cubic VMo(211) surface [No. 221] by DFT-r2SCAN => vacuum work function 4.00 eV
hexagonal Zr2W3Re(10-10) surface [No. 194] by DFT-r2SCAN => vacuum work function 3.89 eV
trigonal Pt2B(0001) surface [No. 164] by r²SCAN+rVV10 => vacuum work function 5.36 eV
orthorhombic Rh3In5SiTe(010) surface [No. 42] by DFT-PBEsol => vacuum work function 4.06 eV
ZnRe3N6 [P63/mcm], (0001) surface by DFT-PBEsol => vacuum work function 5.00 eV
trigonal V2C(01-12) surface [No. 164] by DFT-r2SCAN => vacuum work function 3.99 eV
orthorhombic ErLuNi(210) surface [No. 62], no spin by DFT-r2SCAN => vacuum work function 3.48 eV
monoclinic MnCoSi2(102) surface [No. 4] by DFT-r2SCAN => vacuum work function 4.42 eV
orthorhombic CoNi(111) surface [No. 51] by DFT-r2SCAN => vacuum work function 4.76 eV
Mg2Ti2Pt3 [I4/mmm], (001) surface by DFT-PBEsol => vacuum work function 2.81 eV
tetragonal SrRu2Al2B(001) surface [No. 123] by DFT-r2SCAN => vacuum work function 2.38 eV
monoclinic Ti5Al7(201) surface [No. 12] by DFT-r2SCAN => vacuum work function 4.37 eV
tetragonal ScTi2N3(110) surface [No. 139] by DFT-r2SCAN => vacuum work function 2.47 eV
La3BeN3 [P4/mmm], (110) surface by DFT-r2SCAN => vacuum work function 1.84 eV
tetragonal YPt8Cu4(001) surface [No. 139] by DFT-r2SCAN => vacuum work function 4.89 eV
monoclinic FeCoGe2(201) surface [No. 4] by DFT-r2SCAN => vacuum work function 4.72 eV
Lu2Sc3O7 [C2/m], (101) surface by DFT-PBEsol => vacuum work function 3.19 eV
orthorhombic AcPt2As2(100) surface [No. 62] by DFT-r2SCAN => vacuum work function 2.96 eV
TiReB3 [Cmcm], (170) surface by DFT-PBEsol => vacuum work function 4.74 eV
orthorhombic Sc4AlN3(001) surface [No. 63] by DFT-r2SCAN => vacuum work function 2.91 eV
tetragonal Ba2O(103) surface [No. 129] by r²SCAN+rVV10 => vacuum work function 2.20 eV
rhombohedral Zr2BN(0001) surface [No. 166] by DFT-r2SCAN => vacuum work function 4.62 eV
tetragonal Pt2ZnAl(112) surface [No. 123] by r²SCAN+rVV10 => vacuum work function 4.55 eV
trigonal RbHf2N3(0001) surface [No. 164] by DFT-PBEsol => vacuum work function 1.51 eV